Computed values

Al5O6(BO3) in Cmc21, (010) surface by r2SCAN+rVV10 -> surface energy σ 1.6 J/m^2